## Ruddlesden-Popper-type Sr3Ti2O7 with barium substituting for 1 of the strontium atoms in 2 formula units, stress-free, space group Cmmm, the ideal Ruddlesden-Popper cell's axes a ≤ b
PBEsol results
remark: the same calculation in r2SCAN+rVV10 missed its lab check
soft-mode frequency along a: 80 cm-1
soft-mode frequency along b: 80 cm-1
soft-mode frequency along c: 195 cm-1
soft-mode share of the ionic permittivity along a: 0.38
soft-mode share of the ionic permittivity along b: 0.38
soft-mode share of the ionic permittivity along c: 0.26

## sinoite (Si2N2O), N_O-H_i pair, charge +1, spin 1/2, about Cs symmetry, nucleus: N with 3 Si at 1.70 to 1.74 Å, 2.74 Å from the atom with the most spin, mean of 2 alike
r2SCAN on HSE06 geometries results
remark: in a test radical the isotropic part was over 25% off the all-electron value
isotropic ¹⁴N hyperfine coupling a: 2.62 MHz
axial ¹⁴N hyperfine coupling b (A∥ = a + 2b): 3.18 MHz

## SiH(NMe2)3 adsorbed on 4H-SiC(0001), with one OH on each top Si atom, coverage 1.02 per nm², intact
ωB97M-V//r2SCAN+rVV10 results
remark: not checked against measurements; an idealized termination
adsorption energy (negative if bound): -0.69 eV

## OH-terminated wz-CoO(0001), 5.7 bridge-bonded OH per nm², a model for cobalt's native oxide, full inhibitor layer of aniline (bound by aniline + OH* → C6H6N* + H2O), 1.40 nm² cell, 3.6 molecules per nm²
rev-vdW-DF2//r2SCAN+rVV10 results
remark: r2SCAN+rVV10 missed its lab check on layers' densities and losses; this method nearly closes the oxide's gap
mean reaction energy per molecule: -0.09 eV

## the reaction Ir(EtCp)(cod)(g) + 15 HCOOH(g) → Ir(s) + 30 CO(g) + 51/2 H2(g), cod: 1,5-cyclooctadiene
CCSD(T) with measured sublimation enthalpies results
reaction enthalpy at 298 K: 22.35 eV

## Al(acac)(CH3)* → Al(CH3)* + acac* on the Al/Co-terminated CoAl(110) surface, acac: acetylacetonate
RPBE//rev-vdW-DF2 results
remark: this method puts whole depositions too far uphill; the program warned about an electronic state
reaction energy (each species adsorbed separately): 0.36 eV

## the aqueous oxidation of the Si-Si bond of SiH2(SiH3)-SiH3 (a cluster model of silicon) by H2O2 with NH3, 3 further explicit waters, etchant at 1 mol/L, its parts already together, multistep oxidation
DLPNO-CCSD(T)/CBS//B3LYP-D4 plus ωB97M-V/SMD solvation results
remark: this method missed its lab check; the change with temperature is unreliable
log10 of the Eyring rate per bond in s⁻¹ (80 °C, 1 mol/L of preassociated etchant): -1.2

## initially pristine wurtzite ZnO(10-10) with HF adsorbed at 6.0 nm⁻², reaction HF(g) → HF(surface, split or whole), 1.34 nm² cell
RPBE//r2SCAN+rVV10 results
remark: not checked against measurements; a rebuilt layer, which a real surface needn't reach
mean reaction energy (from zero up to this coverage): -1.11 eV
mean reaction energy (from 4.5 per nm² up to this coverage): -0.86 eV

## Si(100)-(2×1), with one Cl on each dimer atom, reaction PH2(tBu) → PH(tBu)* + H* (opening one of the surface's Si-Si bonds; PH2(tBu) = (tert-butyl)phosphine), 1.18 nm² cell
r2SCAN+rVV10 results
remark: this method missed its lab check on barriers
activation barrier (from the adsorbed state): 1.40 eV
transition-state energy (relative to the separated reactants): 1.11 eV

## a-InGaZnO4 at a low density of 5.53 g/cm³, Ga atom (neighbours O at 1.84, 1.85 and 1.86 Å; H at 1.62 Å; nearest metal Zn at 2.97 Å; 1.62 Å from the defect) at an O vacancy holding one H (charge 0; as H on metal; the missing O was bonded to 2 In and 1 Ga; nearest metals In at 1.9 Å, Ga at 2.0 Å, In at 2.2 Å, Zn at 3.9 Å and Zn at 3.9 Å)
r2SCAN results
remark: not checked against measurements; a learned potential made the glass; this method's Ga and In couplings were 30 to 70% too small in two measured radicals; the isotropic part lacks core polarization; this form is never the stable one in HSE06
isotropic ⁶⁹Ga hyperfine coupling: 170 MHz
principal ⁶⁹Ga hyperfine value (smallest in size): 154 MHz
principal ⁶⁹Ga hyperfine value (middle in size): 155 MHz
principal ⁶⁹Ga hyperfine value (largest in size): 199 MHz

## Al(acac)(CH3)2 adsorbed on Mo(321), acac: acetylacetonate
RPBE//rev-vdW-DF2 results
remark: the same calculation in rev-vdW-DF2 missed its lab check; some starts fell apart, so it may be short-lived
adsorption energy (negative if bound): -1.46 eV
formation energy (against Al(s), CH4(g), H2O(g) and H2(g)): 4.34 eV

## gas-phase reaction SiF3(NC4H8) → SiF3 + NC4H8, NC4H8: pyrrolidino
ωB97M-V//PBE0-D3(BJ) results
remark: not checked against measurements
bond dissociation enthalpy at 298 K: 440.9 kJ/mol
Gibbs energy of reaction at 298 K and 1 bar: 389 kJ/mol
Gibbs energy of reaction at 500 K and 1 bar: 351 kJ/mol
Gibbs energy of reaction at 700 K and 1 bar: 313 kJ/mol

## alpha-Al2O3, Ga_Al center, charge -1, spin 1/2, about C3 symmetry, nucleus: Al with 6 O at 1.85 to 1.99 Å, 4.92 Å from the atom with the most spin, mean of 3 alike
r2SCAN on HSE06 geometries results
remark: this charge is never the stable one; the isotropic part lacks core polarization
isotropic ²⁷Al hyperfine coupling a: 6.49 MHz
axial ²⁷Al hyperfine coupling b (A∥ = a + 2b): 0.19 MHz

## epitaxial Ti strained to the in-plane lattice of Os(0001), 3 monolayers
r2SCAN+rVV10 results
work function: 4.41 eV
shortest distance from the first layer to substrate Os: 2.65 Å
magnitude of the top layer's Hirshfeld spin moment per atom: 1.06 μB
top layer's d-band centre relative to the Fermi level: 1.33 eV

## monoclinic ZrO2 [P21/c], Hg on Zr's site, net spin 1 μB at charge -3 and 0 μB at charge -4
DD-r2SCAN results
remark: one charge is never the lowest (negative U); it has rearranged away from the named sites; the host also self-traps holes; such values missed their lab check
emission width at 0 K (hole capture at charge -4): 0.46 eV

## wurtzite GaN, Pd_Ga center, net spin 2 μB at charge -1 and 1 μB at charge -2
r2SCAN results
remark: one charge would lose its carrier to a band; such values missed their lab check
relaxation energy (charge -1, from the geometry of charge -2): 0.62 eV
Huang Rhys factor (charge -1, from the geometry of charge -2): 32
effective phonon energy (charge -1, along the -1/-2 configuration coordinate): 16 meV
relaxation energy (charge -2, from the geometry of charge -1): 0.48 eV
Huang Rhys factor (charge -2, from the geometry of charge -1): 23
effective phonon energy (charge -2, along the -1/-2 configuration coordinate): 15 meV

## the gas-phase ion-pair formation e⁻ + BH(AsH3) → B(AsH3)⁺ + H⁻ + e⁻
ωB97M-V//ωB97X-D3(BJ) results
remark: not checked against measurements; a ground state's spin is unsure; a species has a lower, rearranged form; the neutral has a lower form
thermochemical threshold energy at 0 K: 9.39 eV

## single zirconium atom adsorbed on the silicon-terminated (010) face of ZrSi in the CrB structure, ideal cut, lowest-energy termination
PBEsol results
remark: the same calculation in r2SCAN missed its lab check on pure metals' adatoms; uses lower magnetic states in which it wasn't relaxed
migration barrier (along [001]): 0.38 eV
activation energy of diffusion, formation plus migration (along [001], stoichiometric crystal at 300 °C): 3.21 eV
migration barrier (across [001]): 0.23 eV
activation energy of diffusion, formation plus migration (across [001], stoichiometric crystal at 300 °C): 3.05 eV

## m-HfO2, C_O-H_i pair, on the O site with 4 Hf neighbours at a mean 2.20 Å, net spin 1 μB at charge -2 and 0 μB at charge -3
r2SCAN results
remark: one charge is never the lowest (negative U); the pair isn't bound at some charges; the host also self-traps holes; such barriers missed their lab check, and real ones can be far lower
Marcus capture barrier (hole capture at charge -3): 0.65 eV

## substitutional F on the O site in amorphous In-Ga-O (In:Ga = 3:1), at an O site originally bonded to Ga at 1.93 Å, In at 2.14 Å, In at 2.16 Å, In at 2.27 Å
DD-PBE0 results
remark: a learned potential made the glass; not checked against measurements; one site in one model
transition level below conduction band (+1/-1): -0.89 eV

## gaseous Hf(NMe2)2(OEt), name: bis(dimethylamido)(ethoxo)hafnium
ωB97M-V//ωB97X-D3(BJ) results
change in the cation's energy on relaxing from the neutral's geometry: -0.27 eV
change in the anion's energy on relaxing from the neutral's geometry: -0.05 eV

## gas-phase electron-impact dissociative ionization Y(SH) + e⁻ → Y⁺ + SH + 2e⁻
B2GP-PLYP-D3(BJ)//ωB97X-D3(BJ) results
remark: not checked against measurements; a ground state's spin is unsure
thermochemical threshold energy at 0 K: 10.10 eV

## interstitial N inside the layer in free-standing monolayer 2H-WS2
HSE06 results
remark: the same atoms are lower as another defect; such values missed their lab check
transition level above valence band (0/-1): 1.71 eV
transition level below conduction band (0/-1): 0.66 eV
transition level relative to the vacuum level (0/-1): -4.41 eV

## OH-terminated amorphous SiO2 (4.1 OH nm⁻²), C atom (in C4H11OSi; bonded to 3 H and Si; one of 2 alike) of the adsorbed product of the step O-H* + SiMe3(OEt) → O-SiMe2(OEt)* + CH4, coverage 0.69 per nm²
HSE06 ΔSCF on r2SCAN+rVV10 geometries results
remark: not checked against measurements; one small patch, and a learned potential made the glass; the surface is metastable, as it has a lower form; the product may have lower forms
core-level C 1s binding-energy shift (relative to C bonded to 3 H and Si in gaseous SiMe3(OEt)): 0.06 eV

## Hf adatom on free-standing 1L 1H-MoS2 with one top-face S atom exchanged for O, where it lands from above
r2SCAN+rVV10 results
Bader charge of Hf: 1.72 e
Hirshfeld moment of Hf: 0.48 μB
net spin moment: 2 μB
shortest Hf-O distance: 1.88 Å
shortest Hf-S distance: 2.48 Å
shortest Hf-Mo distance: 2.65 Å

## WO3(H3SiO4)⁻ (aq), tetrahedral, singlet, ligand bound by 1 O, protonated at O ×3; ligand, in any protonation state: silicate
ωB97M-V/SMD//B3LYP-D4 with 12 explicit outer waters results
total intrinsic atomic orbital charge on the outer waters: -0.10 e

## gas-phase reaction RhCp(CO)2 → RhCp(CO) + CO
a collision-limit estimate on ωB97M-V//PBE0-D3(BJ) with Lindemann falloff results
remark: not checked against measurements; a ground state's spin is unsure
log10 of an upper bound on the rate constant in s⁻¹ (300 °C, in 100 Pa of N2): -1.1

## gaseous MoCl4(PMe3)2, name: tetrachlorobis(trimethylphosphine)molybdenum
binary-encounter-Bethe (BEB) theory on Hartree-Fock orbitals with an ωB97M-V threshold results
remark: not checked against measurements; its ionization threshold is unsure; Hartree-Fock's electronic state may differ from DFT's
peak total electron-impact ionization cross section: 40.9 Å²
electron energy at the peak of the ionization cross section: 71 eV

## gas-phase dissociative ionization e⁻ + SiMeCl3 → SiMeCl2 + Cl⁺ + 2 e⁻
CCSD(T)//ωB97X-D3(BJ) results
remark: not checked against measurements
thermochemical threshold energy at 0 K: 17.70 eV

## the gas-phase ion-pair formation e⁻ + BH2Ph → BHPh⁺ + H⁻ + e⁻
CCSD(T)//ωB97X-D3(BJ) results
remark: not checked against measurements
thermochemical threshold energy at 0 K: 10.29 eV

## dissociative electron ionisation of an isolated In(O)H molecule into InH⁺, atomic oxygen and 2 outgoing electrons
ωB97M-V//ωB97X-D3(BJ) results
remark: not checked against measurements
thermochemical threshold energy at 0 K: 11.26 eV

## gas-phase reaction InBr3(NMe3) → InBr3 + NMe3
a collision-limit estimate on ωB97M(2)//PBE0-D3(BJ) results
remark: not checked against measurements
log10 of an upper bound on the high-pressure rate constant in s⁻¹ (200 °C): 2.6
log10 of an upper bound on the high-pressure rate constant in s⁻¹ (300 °C): 5.4
log10 of an upper bound on the high-pressure rate constant in s⁻¹ (400 °C): 7.4